Crystal & Symmetry & System & Functional & Nearest-neighbour Li–S distance, charge state 0 [angstrom] & Displacement of Li from the lattice site in charge state 0 [angstrom] & Nearest-neighbour Li–S distance, charge state -1 [angstrom] & Displacement of Li from the lattice site in charge state -1 [angstrom] & Nearest-neighbour Li–S distance, charge state -2 [angstrom] & Displacement of Li from the lattice site in charge state -2 [angstrom] \\
\hline
2H-MoS$_2$ & P6$_3$/mmc, hexagonal & lithium-on-molybdenum substitution (LiMo) & HSE06 & 2.46 & 0.02 & 2.45 & 0.02 & 2.44 & 0.03 \\